Relaxed structures from a DFT study of these cases:
- an O vacancy with added 2 H near the interface of monoclinic HfO2(001) on amorphous SiO2
- an O vacancy near the interface of monoclinic HfO2(001) on amorphous SiO2

They can include metastable forms and reference structures, such as a clean host or a free molecule. Learned potentials proposed many of the starting structures, and made any amorphous part.

A periodic cell (H2Hf50O177Si39, charge +2), relaxed in HSE06:
268
Lattice="11.4649 0 0 0.1224 11.5557 0 0 0 26.6217" pbc="T T T"
O 0.519 4.088 0.039
O 10.492 1.835 0.082
O 2.891 8.658 0.073
O 7.955 8.865 0.105
O 3.455 11.334 0.093
O 1.214 6.738 0.236
O 6.131 4.162 0.297
O 2.782 2.309 0.508
O 9.65 5.301 0.548
O 0.603 9.312 0.504
O 7.463 0.291 0.601
Hf 5.7 11.425 0.634
O 5.495 7.036 0.735
Hf 3.583 6.805 0.896
Hf 10.01 9.034 0.953
Hf 0.781 2.257 1.192
Hf 7.74 4.525 1.217
Hf 9.128 0.818 1.381
Hf 4.708 3.211 1.365
Hf 2.412 10.118 1.529
Hf 0.133 5.603 1.569
Hf 6.84 8.029 1.661
O 1.195 0.335 1.768
O 8.309 2.725 1.806
O 3.614 4.941 1.754
O 5.861 9.766 1.882
O 10.641 7.379 2.006
O 5.475 1.49 2.366
O 10.133 10.726 2.396
O 0.915 3.802 2.529
O 7.755 6.202 2.455
O 3.293 8.386 2.557
O 10.826 1.779 2.728
O 8.628 8.704 2.727
O 6.311 4.067 2.817
O 1.655 6.298 2.845
O 3.851 10.995 2.784
O 3.545 2.89 3.219
O 10.335 5.152 3.238
O 8.145 0.592 3.27
O 1.255 9.772 3.264
O 5.896 7.62 3.479
Hf 0.231 0.032 3.625
Hf 7.156 2.33 3.652
Hf 2.633 4.66 3.666
Hf 9.515 7.005 3.693
Hf 4.848 9.388 3.717
Hf 3.984 1.091 4.002
Hf 10.868 3.389 4.125
Hf 6.335 5.734 4.145
Hf 1.777 7.967 4.102
Hf 8.688 10.345 4.079
O 1.945 0.843 4.402
O 8.865 3.062 4.517
O 4.334 5.438 4.475
O 6.675 10.068 4.465
O 11.232 7.627 4.565
O 5.874 1.364 5.036
O 1.312 3.685 5.093
O 8.226 5.981 5.111
O 3.653 8.298 5.148
O 10.559 10.605 5.05
O 11.166 1.523 5.341
O 4.395 10.771 5.337
O 6.617 3.833 5.378
O 2.075 6.125 5.411
O 8.97 8.439 5.399
O 3.611 2.099 5.896
O 10.508 4.437 5.934
O 1.38 9.017 5.919
O 8.303 11.38 5.92
O 5.978 6.662 6.041
Hf 1.614 1.805 6.248
Hf 8.502 4.122 6.31
Hf 3.95 6.415 6.329
Hf 10.876 8.684 6.324
Hf 6.307 11.028 6.259
Hf 9.921 0.5 6.683
Hf 5.334 2.81 6.682
Hf 0.774 5.118 6.742
Hf 3.125 9.72 6.7
Hf 7.711 7.411 6.77
O 2.124 11.499 7.018
O 4.39 4.593 7.132
O 6.762 9.204 7.124
O 9.024 2.331 7.184
O 11.276 6.889 7.2
O 6.252 1.126 7.666
O 1.655 3.424 7.708
O 10.88 10.364 7.658
O 8.57 5.726 7.761
O 4.032 8.03 7.751
O 4.817 10.593 7.917
O 0.12 1.356 7.975
O 7.026 3.693 7.981
O 2.475 5.978 8.007
O 9.374 8.268 8.115
O 8.838 0.181 8.526
O 4.312 2.504 8.532
O 2.043 9.382 8.485
O 11.126 4.738 8.601
O 6.67 7.115 8.683
Hf 1.126 11.179 8.835
Hf 7.93 1.98 8.908
Hf 3.332 4.267 8.925
Hf 5.7 8.889 8.922
Hf 10.239 6.551 9.036
Hf 4.784 0.668 9.237
Hf 9.366 9.972 9.31
Hf 0.172 2.951 9.357
Hf 7.046 5.263 9.379
Hf 2.567 7.61 9.351
O 2.758 0.369 9.579
O 0.568 7.195 9.775
O 7.426 9.626 9.757
O 5.055 4.989 9.865
O 9.652 2.498 9.992
O 11.283 10.114 10.21
O 6.652 0.923 10.274
O 2.027 3.241 10.289
O 8.889 5.464 10.376
O 4.455 7.817 10.382
O 7.314 3.415 10.526
O 5.16 10.321 10.516
O 0.49 0.998 10.612
O 2.789 5.7 10.639
O 9.793 7.756 10.942
O 4.394 1.663 11.047
O 2.153 8.864 11.025
O 11.29 4.026 11.218
O 9.016 11.045 11.189
Hf 2.418 1.306 11.393
Hf 9.262 3.839 11.525
O 6.663 6.191 11.542
Hf 0.249 8.318 11.511
Hf 4.642 6.036 11.621
Hf 7.053 10.545 11.625
Hf 6.179 2.284 11.809
Hf 3.836 9.585 11.888
Hf 10.841 11.356 11.869
Hf 1.575 4.635 12.033
Hf 8.287 7.054 12.348
O 2.789 11.177 12.278
O 7.498 8.832 12.374
O 5.045 3.94 12.544
O 1.235 6.949 12.684
O 11.003 9.671 12.742
O 2.584 2.922 12.788
O 7.118 0.716 12.929
O 7.929 2.95 12.91
O 3.855 7.815 12.95
O 9.65 5.265 13.04
O 5.352 10.588 13.092
O 3.223 5.507 13.23
O 0.305 0.703 13.427
H 9.421 0.746 13.517
O 4.826 1.694 13.59
O 10.268 2.902 13.619
Si 4.006 3.16 13.559
Si 2.6 6.973 13.604
H 10.993 2.241 13.697
Si 8.252 1.6 13.788
O 0.675 4.679 13.808
Si 10.605 4.473 14.139
Si 4.983 0.149 14.252
O 8.053 6.882 14.293
O 1.47 9.904 14.413
Si 0.638 11.301 14.717
O 3.751 11.343 14.993
O 3.781 3.552 15.061
O 2.305 7.488 15.096
O 10.656 10.907 15.333
O 6.052 0.258 15.438
O 8.006 1.823 15.362
O 9.122 8.812 15.592
O 10.302 4.551 15.703
Si 1.663 8.869 15.664
Si 8.283 7.438 15.78
O 1.366 0.448 15.911
Si 6.729 1.431 16.327
O 0.202 8.652 16.291
Si 10.342 9.602 16.251
Si 2.876 11.259 16.34
O 5.806 2.754 16.507
Si 4.448 3.651 16.528
O 6.882 7.722 16.5
O 2.62 9.686 16.688
O 4.646 5.228 16.758
O 9.081 6.471 16.811
Si 10.238 5.393 17.099
O 0.18 6.128 17.404
O 3.435 0.468 17.565
O 3.369 3.094 17.576
O 4.642 7.749 17.687
O 9.97 10.057 17.722
O 7.1 0.817 17.758
Si 6.176 8.285 17.827
O 6.447 9.867 17.862
Si 4.198 6.212 17.974
O 2.627 6.139 18.253
Si 3.015 1.781 18.436
O 9.954 4.451 18.395
Si 1.104 6.271 18.733
O 1.447 1.715 18.753
Si 6.969 11.103 18.766
O 5.043 5.655 19.23
O 6.725 7.678 19.235
Si 9.934 10.597 19.233
O 10.697 0.378 19.337
O 0.896 7.686 19.467
O 8.363 10.84 19.55
O 0.652 5.095 19.745
O 3.917 1.799 19.754
Si 10.719 4.28 19.844
O 5.782 11.351 19.816
Si 0.342 1.399 19.898
Si 6.192 6.405 20.076
O 11.024 2.756 20.219
O 10.602 9.496 20.205
O 7.426 5.423 20.36
O 1.783 9.954 20.449
Si 0.588 8.843 20.528
Si 4.74 0.777 20.694
O 9.829 4.843 21.065
O 1.113 0.825 21.207
O 5.801 1.656 21.527
O 5.485 6.79 21.489
O 3.74 11.485 21.524
Si 8.333 4.968 21.618
Si 2.162 11.088 21.564
O 5.237 4.166 21.984
O 0.533 8.326 22.067
O 7.746 3.532 22.155
Si 6.24 2.953 22.365
Si 5.035 5.668 22.562
O 8.274 6.132 22.764
O 1.718 10.469 23.01
O 3.532 5.794 23.073
Si 0.73 9.219 23.401
O 6.049 2.454 23.903
O 5.964 5.815 23.882
O 10.777 9.747 23.949
Si 7.359 6.573 24.036
O 10.171 0.662 24.302
O 7.11 8.144 24.277
O 11.238 2.972 24.401
O 1.682 4.705 24.357
Si 3.203 5.167 24.534
O 8.294 10.397 24.475
O 3.524 1.417 24.58
O 1.32 8.319 24.601
O 10.668 5.479 24.759
Si 9.827 10.736 24.774
Si 4.792 2.425 24.885
O 4.107 3.874 24.927
Si 0.31 4.353 25.047
Si 11.098 1.598 25.184
Si 7.287 9.411 25.277
O 8.107 6.014 25.377
O 1.132 1.084 25.685
O 3.464 6.216 25.68
O 5.96 10.204 25.703
Si 9.668 6.201 25.789
Si 2.766 1.1 25.974
O 10.14 7.702 26.026
Si 1.392 8.207 26.195
O 5.196 1.832 26.364
O 9.982 10.76 26.398

A periodic cell (H2Hf50O177Si39, charge +1, net moment 1 μB), relaxed in HSE06:
268
Lattice="11.4649 0 0 0.1224 11.5557 0 0 0 26.6217" pbc="T T T"
O 0.517 4.09 0.039
O 10.489 1.836 0.08
O 2.888 8.658 0.074
O 7.95 8.867 0.108
O 3.453 11.334 0.089
O 1.207 6.737 0.229
O 6.128 4.164 0.292
O 2.777 2.309 0.503
O 0.598 9.312 0.505
O 7.46 0.281 0.61
O 9.646 5.299 0.551
O 5.488 7.034 0.737
Hf 5.692 11.427 0.652
Hf 3.577 6.803 0.907
Hf 10.005 9.036 0.96
Hf 0.777 2.257 1.196
Hf 7.733 4.522 1.221
Hf 9.124 0.82 1.388
Hf 4.708 3.212 1.369
Hf 2.41 10.119 1.534
Hf 0.133 5.606 1.577
O 3.61 4.936 1.747
Hf 6.835 8.022 1.669
O 1.191 0.336 1.762
O 8.3 2.72 1.793
O 5.856 9.758 1.877
O 10.635 7.378 2.002
O 5.473 1.484 2.356
O 10.128 10.723 2.386
O 0.913 3.8 2.528
O 7.752 6.196 2.458
O 3.29 8.383 2.553
O 10.821 1.78 2.722
O 8.624 8.699 2.726
O 6.303 4.062 2.811
O 1.662 6.297 2.837
O 3.855 10.994 2.774
O 3.548 2.89 3.216
O 10.349 5.162 3.248
O 8.153 0.597 3.281
O 1.256 9.773 3.262
O 5.893 7.616 3.481
Hf 0.226 0.034 3.627
Hf 7.153 2.333 3.662
Hf 2.63 4.658 3.674
Hf 9.511 7.005 3.705
Hf 4.844 9.384 3.723
Hf 3.982 1.089 4.006
Hf 10.866 3.389 4.135
Hf 1.776 7.966 4.11
Hf 8.678 10.338 4.084
Hf 6.332 5.728 4.157
O 1.942 0.841 4.391
O 8.859 3.098 4.482
O 4.331 5.437 4.469
O 6.665 10.067 4.452
O 11.232 7.625 4.558
O 5.874 1.358 5.027
O 10.554 10.606 5.035
O 1.314 3.687 5.087
O 8.228 5.976 5.115
O 3.653 8.297 5.146
O 11.162 1.519 5.321
O 4.389 10.769 5.332
O 6.61 3.827 5.373
O 2.076 6.127 5.408
O 8.969 8.429 5.399
O 3.607 2.092 5.888
O 1.376 9.013 5.914
O 8.295 11.329 5.927
O 10.511 4.402 5.964
O 5.977 6.645 6.044
Hf 1.607 1.802 6.248
Hf 8.492 4.112 6.32
Hf 3.948 6.41 6.341
Hf 10.871 8.672 6.335
Hf 6.296 11.008 6.269
Hf 9.913 0.49 6.671
Hf 5.328 2.8 6.689
Hf 3.119 9.717 6.709
Hf 0.776 5.128 6.758
Hf 7.715 7.391 6.791
O 2.127 11.499 7.009
O 8.936 2.276 7.083
O 4.38 4.584 7.123
O 6.739 9.174 7.107
O 11.273 6.89 7.197
O 6.228 1.104 7.649
O 10.876 10.35 7.641
O 1.659 3.413 7.697
O 4.017 8.021 7.749
O 8.582 5.702 7.772
O 0.114 1.355 7.937
O 4.809 10.575 7.915
O 7.014 3.687 7.987
O 2.474 5.976 8.009
O 9.365 8.248 8.119
O 8.855 0.184 8.52
O 4.306 2.494 8.53
O 2.032 9.383 8.479
O 11.213 4.796 8.634
O 6.67 7.086 8.689
Hf 1.111 11.182 8.832
Hf 7.921 1.973 8.893
Hf 3.339 4.264 8.936
Hf 5.686 8.861 8.926
Hf 10.237 6.545 9.083
Hf 4.777 0.655 9.245
Hf 0.184 2.959 9.335
Hf 9.355 9.968 9.307
Hf 7.082 5.241 9.423
Hf 2.536 7.612 9.37
O 2.749 0.349 9.587
O 9.646 2.666 9.728
O 7.404 9.612 9.72
O 0.549 7.256 9.796
O 5.056 4.965 9.875
O 11.258 10.174 10.198
O 6.639 0.906 10.255
O 2.058 3.245 10.29
O 8.909 5.449 10.405
O 4.443 7.795 10.38
O 7.337 3.367 10.549
O 5.148 10.301 10.51
O 0.485 1.037 10.562
O 2.77 5.704 10.639
O 9.799 7.774 10.969
O 2.151 8.903 11.024
O 4.388 1.649 11.055
O 8.974 10.979 11.146
O 11.306 3.921 11.252
Hf 2.409 1.303 11.397
O 6.653 6.15 11.538
Hf 0.223 8.435 11.544
Hf 9.286 3.657 11.585
Hf 4.633 6.02 11.618
Hf 7.056 10.495 11.619
Hf 6.197 2.249 11.823
Hf 10.752 11.543 11.834
Hf 3.836 9.588 11.895
Hf 1.566 4.614 12.036
Hf 8.317 6.982 12.315
O 7.472 8.756 12.322
O 2.828 11.197 12.309
O 5.031 3.911 12.55
O 1.203 7.009 12.692
O 10.982 9.821 12.725
O 2.573 2.909 12.8
O 7.149 0.699 12.91
O 3.847 7.816 12.949
O 7.851 2.985 13.003
O 9.625 5.216 13.03
O 5.381 10.558 13.092
O 3.191 5.515 13.22
O 0.343 0.76 13.39
O 4.806 1.649 13.608
Si 4.005 3.12 13.556
Si 2.576 6.986 13.586
H 9.411 0.62 13.66
H 10.952 2.239 13.746
O 10.211 2.889 13.742
Si 8.304 1.594 13.773
O 0.645 4.674 13.803
Si 10.576 4.484 14.16
Si 5.002 0.106 14.257
O 8.154 6.924 14.292
O 1.481 9.893 14.375
Si 0.666 11.313 14.646
O 3.806 11.215 15.02
O 3.785 3.542 15.054
O 2.301 7.481 15.094
O 10.703 10.947 15.322
O 6.072 0.237 15.439
O 8.025 1.805 15.364
Si 1.625 8.856 15.63
O 9.046 8.935 15.64
O 10.299 4.628 15.727
O 1.418 0.462 15.832
Si 8.305 7.499 15.775
O 0.141 8.62 16.196
Si 10.345 9.653 16.226
Si 6.755 1.417 16.309
Si 2.871 11.221 16.324
O 5.81 2.729 16.507
Si 4.455 3.624 16.517
O 6.876 7.698 16.482
O 2.532 9.671 16.703
O 4.653 5.2 16.762
O 9.135 6.585 16.838
Si 10.258 5.469 17.114
O 0.22 6.164 17.426
O 3.419 0.429 17.561
O 3.368 3.063 17.559
O 4.648 7.729 17.685
O 10.081 10.117 17.721
O 7.107 0.806 17.755
Si 6.181 8.27 17.81
O 6.442 9.853 17.852
Si 4.218 6.189 17.973
O 2.656 6.112 18.286
Si 3.015 1.751 18.418
O 9.962 4.529 18.416
O 1.449 1.695 18.756
Si 1.137 6.296 18.753
Si 6.977 11.089 18.75
O 5.074 5.636 19.225
O 6.735 7.674 19.224
Si 9.959 10.608 19.237
O 10.681 0.406 19.419
O 0.962 7.724 19.471
O 8.376 10.806 19.522
O 3.927 1.777 19.732
O 0.659 5.146 19.783
O 5.804 11.337 19.822
Si 0.353 1.424 19.92
Si 10.73 4.324 19.857
Si 6.207 6.405 20.073
O 11.052 2.798 20.208
O 10.619 9.495 20.204
O 7.444 5.433 20.373
Si 0.616 8.871 20.529
O 1.79 10.004 20.457
Si 4.759 0.775 20.683
O 9.84 4.852 21.095
O 1.138 0.873 21.234
O 5.818 1.671 21.504
O 5.486 6.792 21.481
O 3.76 11.502 21.538
Si 8.341 4.98 21.637
Si 2.177 11.125 21.581
O 5.236 4.172 21.98
O 0.565 8.348 22.066
O 7.747 3.546 22.171
Si 6.24 2.96 22.362
Si 5.034 5.674 22.558
O 8.277 6.148 22.777
O 1.728 10.495 23.021
O 3.532 5.802 23.072
Si 0.742 9.239 23.404
O 6.038 2.449 23.893
O 5.964 5.819 23.877
O 10.78 9.759 23.935
Si 7.355 6.582 24.047
O 10.163 0.668 24.301
O 7.097 8.15 24.286
O 11.242 2.973 24.401
O 1.677 4.716 24.354
Si 3.2 5.175 24.534
O 8.294 10.393 24.472
O 3.517 1.419 24.578
O 1.322 8.333 24.604
O 10.659 5.476 24.76
Si 9.825 10.738 24.772
Si 4.785 2.426 24.884
O 4.104 3.877 24.912
Si 0.308 4.356 25.05
Si 11.095 1.598 25.186
Si 7.282 9.419 25.287
O 8.101 6.018 25.384
O 1.128 1.078 25.677
O 3.462 6.22 25.682
O 5.957 10.216 25.704
Si 9.664 6.202 25.796
Si 2.76 1.099 25.974
O 10.134 7.704 26.021
Si 1.389 8.21 26.198
O 5.192 1.835 26.36
O 9.984 10.757 26.392

A periodic cell (H2Hf50O177Si39), relaxed in HSE06:
268
Lattice="11.4649 0 0 0.1224 11.5557 0 0 0 26.6217" pbc="T T T"
O 10.512 1.832 0.103
O 0.533 4.085 0.054
O 2.895 8.651 0.1
O 7.956 8.834 0.092
O 3.47 11.333 0.09
O 1.201 6.74 0.226
O 6.188 4.159 0.305
O 2.804 2.308 0.515
O 9.648 5.308 0.511
O 0.607 9.318 0.525
O 7.473 0.259 0.63
Hf 5.707 11.41 0.679
O 5.472 7.024 0.761
Hf 3.564 6.792 0.961
Hf 10.016 9.023 0.972
Hf 0.803 2.245 1.216
Hf 7.784 4.496 1.249
Hf 9.145 0.796 1.408
Hf 4.757 3.203 1.388
Hf 0.15 5.595 1.584
Hf 2.433 10.115 1.554
Hf 6.845 7.998 1.67
O 1.219 0.327 1.772
O 8.334 2.692 1.808
O 3.647 4.91 1.758
O 5.883 9.739 1.885
O 10.651 7.362 2
O 5.502 1.463 2.365
O 10.156 10.702 2.402
O 0.939 3.789 2.538
O 7.773 6.18 2.459
O 3.316 8.374 2.571
O 10.848 1.762 2.73
O 8.641 8.683 2.712
O 6.332 4.033 2.823
O 1.71 6.286 2.813
O 3.893 10.981 2.774
O 3.584 2.871 3.228
O 10.36 5.136 3.228
O 8.181 0.575 3.294
O 1.286 9.76 3.275
O 5.921 7.598 3.489
Hf 0.248 0.021 3.647
Hf 7.182 2.31 3.686
Hf 2.659 4.636 3.688
Hf 9.527 6.988 3.707
Hf 4.873 9.366 3.741
Hf 4.012 1.07 4.026
Hf 10.894 3.369 4.148
Hf 1.806 7.949 4.129
Hf 8.701 10.311 4.097
Hf 6.352 5.706 4.17
O 1.975 0.818 4.394
O 8.889 3.082 4.482
O 4.358 5.413 4.473
O 6.69 10.049 4.454
O 11.262 7.589 4.553
O 5.906 1.334 5.039
O 10.584 10.575 5.042
O 1.346 3.662 5.09
O 8.254 5.953 5.109
O 3.686 8.273 5.158
O 11.189 1.488 5.318
O 4.417 10.744 5.342
O 6.642 3.802 5.381
O 2.11 6.106 5.401
O 8.99 8.405 5.362
O 3.642 2.066 5.9
O 1.409 8.988 5.92
O 8.324 11.287 5.935
O 10.54 4.394 5.955
O 5.998 6.618 6.043
Hf 1.636 1.769 6.262
Hf 8.522 4.081 6.334
Hf 10.893 8.658 6.33
Hf 6.324 10.981 6.29
Hf 3.972 6.389 6.366
Hf 9.945 0.442 6.7
Hf 5.363 2.776 6.714
Hf 3.152 9.681 6.739
Hf 0.816 5.103 6.77
Hf 7.74 7.371 6.784
O 2.175 11.469 7.013
O 8.955 2.227 7.06
O 4.418 4.561 7.127
O 6.756 9.145 7.102
O 11.356 6.894 7.211
O 10.932 10.307 7.64
O 6.262 1.069 7.663
O 1.705 3.387 7.692
O 8.616 5.684 7.751
O 4.049 7.989 7.763
O 0.153 1.328 7.913
O 4.841 10.549 7.928
O 7.067 3.655 7.994
O 2.502 5.95 8.023
O 9.395 8.231 8.026
O 8.901 0.125 8.537
O 4.354 2.468 8.544
O 2.072 9.346 8.515
O 11.238 4.772 8.59
O 6.708 7.062 8.674
Hf 1.148 11.16 8.846
Hf 7.964 1.911 8.884
Hf 5.711 8.833 8.937
Hf 3.39 4.247 8.958
Hf 10.28 6.551 9.051
Hf 4.801 0.628 9.281
Hf 0.236 2.948 9.321
Hf 7.155 5.236 9.431
Hf 2.529 7.582 9.449
Hf 9.417 9.857 9.362
O 2.793 0.322 9.607
O 9.684 2.634 9.668
O 7.433 9.57 9.736
O 5.144 4.923 9.866
O 0.571 7.136 9.912
O 11.309 10.186 10.183
O 6.684 0.875 10.284
O 2.105 3.219 10.278
O 9.008 5.454 10.367
O 4.471 7.775 10.391
O 0.551 1.037 10.505
O 5.179 10.264 10.52
O 7.39 3.335 10.569
O 2.886 5.643 10.624
O 9.746 7.96 10.725
O 4.431 1.633 11.08
O 2.137 8.832 11.114
O 11.338 3.946 11.184
O 9.007 10.977 11.168
Hf 2.424 1.274 11.441
Hf 9.318 3.636 11.518
O 6.76 6.146 11.497
Hf 4.762 5.967 11.614
Hf 7.097 10.454 11.629
Hf 0.153 8.247 11.729
Hf 6.253 2.196 11.85
Hf 10.834 11.523 11.764
Hf 3.865 9.51 11.894
H 9.955 1.829 11.99
Hf 1.611 4.621 12.016
O 2.946 11.168 12.292
Hf 8.454 7.024 12.37
O 7.559 8.762 12.387
O 5.144 3.86 12.559
O 1.504 6.855 12.582
O 11.039 9.826 12.701
O 2.624 2.913 12.797
O 7.184 0.598 12.994
O 7.985 2.846 13.007
O 9.383 4.967 13.027
O 4.034 7.742 12.983
O 5.42 10.507 13.101
O 0.521 0.661 13.244
O 10.517 7.077 13.198
O 3.365 5.405 13.257
Si 4.056 3.121 13.548
O 4.853 1.624 13.622
O 0.496 4.756 13.626
Si 2.771 6.89 13.585
H 9.554 0.878 13.879
Si 8.243 1.507 13.897
Si 10.614 5.566 13.916
Si 5.016 0.062 14.25
O 8.01 6.858 14.326
O 1.563 9.799 14.284
Si 0.72 11.225 14.506
O 3.811 11.159 14.993
O 3.813 3.483 15.061
O 2.358 7.401 15.063
O 10.731 10.878 15.166
O 6.039 0.191 15.486
O 7.927 1.816 15.459
O 10.421 5.343 15.511
Si 1.648 8.779 15.552
O 9 8.915 15.609
O 1.4 0.366 15.757
Si 8.152 7.532 15.764
O 0.133 8.567 16.044
Si 10.352 9.617 16.102
Si 2.849 11.151 16.272
Si 6.674 1.366 16.394
O 6.7 7.843 16.384
O 5.726 2.657 16.64
Si 4.39 3.566 16.552
O 2.511 9.6 16.659
O 4.621 5.137 16.805
O 8.851 6.653 16.96
Si 10.162 5.723 17.059
O 3.379 0.365 17.518
O 3.245 3.013 17.54
O 11.436 6.53 17.637
O 4.498 7.692 17.638
O 10.158 10.136 17.602
O 7.057 0.747 17.828
Si 6.012 8.277 17.762
Si 4.076 6.155 17.941
O 6.226 9.86 17.899
O 2.492 6.037 18.097
O 9.978 4.515 18.164
Si 2.954 1.671 18.379
O 1.395 1.563 18.74
Si 1.075 6.332 18.787
Si 6.918 11.013 18.793
O 6.594 7.633 19.143
Si 9.954 10.489 19.146
O 4.835 5.673 19.282
O 8.357 10.606 19.428
O 10.61 0.302 19.476
O 3.909 1.71 19.665
Si 10.648 4.289 19.654
O 0.594 5.086 19.696
O 1.201 7.661 19.672
Si 0.268 1.375 19.885
O 5.832 11.299 19.949
O 10.933 2.756 20.02
Si 6.059 6.402 20.037
O 10.638 9.334 20.054
O 7.282 5.397 20.285
O 1.732 10.072 20.49
Si 0.64 8.863 20.559
Si 4.723 0.774 20.693
O 9.718 4.839 20.858
O 1.052 0.932 21.249
O 5.744 1.721 21.495
Si 8.261 4.985 21.501
O 5.439 6.827 21.48
O 3.572 0.004 21.565
Si 2.108 11.197 21.609
O 5.197 4.207 22.009
O 7.709 3.562 22.106
O 0.521 8.41 22.109
Si 6.206 2.989 22.355
Si 5.02 5.716 22.578
O 8.253 6.172 22.629
O 3.533 5.844 23.128
O 1.676 10.566 23.054
Si 0.722 9.288 23.446
O 6.059 2.456 23.885
O 5.996 5.865 23.857
Si 7.403 6.616 23.954
O 10.753 9.772 23.982
O 7.147 8.182 24.225
O 10.166 0.683 24.328
O 11.232 2.983 24.419
O 1.73 4.64 24.375
O 8.279 10.437 24.503
O 3.542 1.439 24.591
Si 3.228 5.169 24.576
O 1.339 8.381 24.622
O 10.744 5.51 24.753
Si 9.81 10.764 24.81
Si 4.822 2.43 24.9
O 4.17 3.895 24.935
Si 0.342 4.351 25.065
Si 11.11 1.608 25.208
O 8.181 6.038 25.254
Si 7.286 9.415 25.285
O 1.149 1.09 25.679
O 3.452 6.209 25.729
O 5.956 10.192 25.718
Si 9.707 6.22 25.761
Si 2.784 1.105 25.985
O 10.167 7.721 26.014
Si 1.396 8.218 26.216
O 5.231 1.832 26.369
O 9.98 10.769 26.426
